Computed values

crystal & symmetry & system & method & e²qQ/h for ¹¹B [MHz] & EFG asymmetry parameter η & Voronoi atomic spin population ρ [electrons] & spin-up minus spin-down s occupation in the atom's PAW sphere [electrons] & site-projected net spin of p character (PAW sphere) [electrons] \\
\hline
h-BN & P63/mmc & B on N's site, at the measured lattice, charge -1, spin 1/2, about C3v symmetry, nucleus: B with 3 B at 1.57 Å, part of the defect and with the most spin & HSE06 & 4.54 & 0.00 & 0.435 & 0.013 & 0.195 \\